We ran MS-PBEl on tetragonal Ir2CaSrSi2 (P4mm) and found that its formation energy is -0.69 eV per atom.

When tetragonal AgPd2Hf (P4/mmm) is calculated with r2SCAN+D3(BJ)-ATM+SOC, the formation energy is -0.43 eV per atom.

We ran DFT (PBEsol) on ScCuCoGa (F-43m) and found that its formation energy is -0.36 eV per atom.

When HfTiNbPd (P4mm) is calculated with AM05+SOC (remark: doubtful: it includes the strain energy of another functional's geometry), the formation energy is -0.34 eV per atom.